Formula & Case & Theory & Ge-F distance at the transition state (a bond that the reaction forms) [Å] & Germanium–fluorine separation in the transition state for the bond that breaks [Å] & TS bond distance of the Ge–Ge bond cleaved in the reaction [Å] \\
\hline
Ge(111), with one H on each top Ge atom & etch step (*Ge)GeF3 → *GeF + GeF2(g) (GeF2 leaving), 1.25 nm² cell & r2SCAN+rVV10 & 2.22 & 1.90 & 2.72 \\